- amorphous In-Ga-Zn oxide (In:Ga:Zn = 1:3:6), O atom (neighbours Zn at 1.88 Å (which has 3 O), Ga at 1.97 Å (4 O), Zn at 2.04 Å (4 O), Zn at 2.07 Å (4 O); 2.38 Å from the defect) at an O vacancy (charge +2; the missing O was bonded to 1 Ga and 3 Zn; nearest metals Ga at 2.1 Å, Zn at 2.4 Å, Zn at 2.4 Å, Zn at 2.6 Å and Zn at 2.9 Å): r²SCAN with a full core hole (remark: such values missed their lab check; a learned potential made the glass; includes a lasting rearrangement of the glass) O K-edge XANES onset shift (same atom, with defect minus without) 0.44 eV, shift of the intensity-weighted mean energy of the O K-edge absorption vs. the same atom with the defect absent -0.32 eV
- Ta2N (tantalum heminitride) (P-3m1), randomly distributed Si_Ta substitutional defects, c = 6.1/100 per lattice site, or 9% relative to Ta sites only: DFT (PBEsol) (remark: many defects may have changed form on relaxing; a cell changed shape, which a film might not allow) shortest Si–Si distance 2.36 Å, closest Si···N contact 1.75 Å, closest Si···Ta contact 2.51 Å, shortest N–N distance 2.59 Å, closest N···Ta contact 2.03 Å, shortest Ta–Ta distance 2.81 Å